Computed values

Q: What does DFT (LDA) give for CdZnTe2 (P3m1)?
A: The incompressibility is 49 GPa.